{"formula": "DyCu4In", "sg": "F-43m", "xc": "r²SCAN", "mass density [g/cm^3]": 9.59, "energy relative to the most stable decomposition products [meV/atom]": -35, "DOS at the Fermi level [per eV per atom]": 0.04}